With DFT (PBEsol), we obtain for Ga2AlN3 in Cmc21 ((001) biaxial strain, ε_∥ = -2.4%, ε_⊥ = 0) an electron effective mass m* of 0.25 m0. Calculations on ordered Hf0.25Zr0.5Ti0.25O2 in C222 ((001) biaxial strain, ε_∥ = -3%, ε_⊥ = 0) with DFT (PBE) yield an electron effective mass m* of 0.75 m0. With DFT-LDA, we obtain for InScN2 in P-4m2 an electron effective mass m* of 0.27 m0. Calculations on TlGaSeTe in C2 with rSCAN yield an electron effective mass m* of 0.23 m0. Calculations on ordered InGa0.5Al0.5S3 in P-6m2 (at 2 gigapascals) with DFT (PBE) yield an electron effective mass m* of 0.12 m0. With DFT (PBEsol), we obtain for LuYTa2O8 in C2 an electron effective mass m* of 1.44 m0. With vdW-DF-cx, we obtain for CaH12O6Br2 in P321 (+1% [0001] uniaxial strain) an electron effective mass m* of 0.40 m0. Calculations on Sr2ZrPbO6 in Fm-3m with DFT (PBEsol) yield an electron effective mass m* of 0.38 m0. With DFT (PBEsol), we obtain for Pb2HfTiO6 in Fm-3m (-1.2% uniaxial strain along [110]) (remark: doubtful) an electron effective mass m* of 0.76 m0. With vdW-DF, we obtain for KCNS in Pbcm an electron effective mass m* of 1.00 m0. With DFT (PBE), we obtain for SrMg2Sb2 in P-3m1 an electron effective mass m* of 0.30 m0. Calculations on ordered Sn0.5Si0.5O2 in R-3m with r2SCAN meta-GGA yield an electron effective mass m* of 0.58 m0. Calculations on YScTa2O8 in P2 (under biaxial strain of +1.6% in the (001) plane) with AM05 (remark: doubtful) yield an electron effective mass m* of 2.03 m0. Calculations on BaAl2HfO6 in P4/mmm (at 20 GPa) with revTPSS yield an electron effective mass m* of 0.48 m0. With r2SCAN meta-GGA, we obtain for In2Al5PAs6 in Cm (+5.4% shear strain between [100] and [010]) an electron effective mass m* of 0.35 m0. Calculations on PbZnSe2 in R3m with rev-vdW-DF2 yield an electron effective mass m* of 0.23 m0. With DFT (PBEsol), we obtain for Ba3ZrTi2O9 in Pmm2 (-2.4% [010] uniaxial strain) an electron effective mass m* of 0.76 m0. Calculations on IrP2 in P21/c with WC yield an electron effective mass m* of 0.86 m0. With DFT (PBE), we obtain for ordered W0.75Mo0.25O3 in I4mm (under biaxial strain of -0.75% in the (100) plane) (remark: doubtful: the gap is so narrow that the bands may be inverted) an electron effective mass m* of 0.22 m0. Calculations on Lu2InGaO6 in P-6m2 with DFT (PBEsol) yield an electron effective mass m* of 0.34 m0. With DFT (PBE), we obtain for ZrGeO4 in P21/c an electron effective mass m* of 0.50 m0. Calculations on ordered In0.5Al0.5GaS3 in Cm with DFT-LDA yield an electron effective mass m* of 0.18 m0. With DFT (PBEsol), we obtain for Pb2CO3Br2 in P4/mbm (at 2.5 gigapascals) an electron effective mass m* of 0.51 m0. Calculations on SnPtS4 in C2/m (+2% biaxial strain in the (100) plane, other dimensions held) with DFT-LDA (remark: doubtful: the gap is so narrow that the bands may be inverted) yield an electron effective mass m* of 0.37 m0. With BLYP, we obtain for baddeleyite (ZrO2) (under biaxial strain of +3% in the (001) plane) (remark: doubtful) an electron effective mass m* of 1.62 m0. With r2SCAN meta-GGA, we obtain for ordered Na0.5Li0.5YS2 in P-1 (ordered, space group P-1) an electron effective mass m* of 0.53 m0. With optB88-vdW, we obtain for ordered SnS1.5Se0.5 in P3m1 (under biaxial strain of -1% in the (0001) plane) an electron effective mass m* of 0.35 m0. With PW91, we obtain for ordered Ge2Sn0.5Si0.5N4 in R3m (under biaxial strain of +1% in the (0001) plane) (remark: doubtful: the result may have an error that comes from the set-up or the analysis) an electron effective mass m* of 0.30 m0. Calculations on ordered Ge0.5Si0.5O2 in P21 (under biaxial strain of +0.75% in the (001) plane) with DFT (PBE) yield an electron effective mass m* of 0.59 m0. Calculations on ScGa2BP4 in Pm with GLLB-SC (remark: doubtful) yield an electron effective mass m* of 0.51 m0. Calculations on Ta2O5 in Pmmn (-2.25% biaxial strain in the (100) plane, other dimensions held) with rev-vdW-DF2 yield an electron effective mass m* of 0.40 m0. With r2SCAN meta-GGA, we obtain for rock-salt MgS ([001]–[110] shear strain: +1.8%) (remark: doubtful) an electron effective mass m* of 0.35 m0.